Calculated properties

1. K3TiF6 (P21/c): r2SCAN+U (remark: the magnetic order is undecided) net magnetic moment μ 0.10 Bohr magnetons per atom
2. LiFeF4 (Immm): r2SCAN+U formation energy per atom -2.75 eV per atom
3. K2NiF4-type Sr$_2$ZrO$_4$: r2SCAN+rVV10 atomic volume 15.3 Å³ per atom
4. beta-CsSnI$_3$: r2SCAN+rVV10 computed smallest direct gap 0.47 eV